According to r²SCAN+D4, Al4Ga2P3As3 (P3m1) (remark: without LO-TO splitting) has a highest phonon wavenumber at q = 0 (without LO–TO splitting) of 467 cm⁻¹.
According to r²SCAN+D3(BJ), Ga3InTe3Se (P3m1) (ε_biax = +1.5% in the (0001) plane, all other strains zero) (remark: without LO-TO splitting) has a highest phonon wavenumber at q = 0 (without LO–TO splitting) of 284 cm⁻¹.
At the PBEsol level, VHfN2 (Pmmn) (remark: not the ground state; doubtful) shows an atomic volume of 10.0 Å³/atom.
At the HSE06 level, Ga4BP4Sb (R3m) (at p = 6 GPa) shows a calculated band gap E_g of 0.00 eV.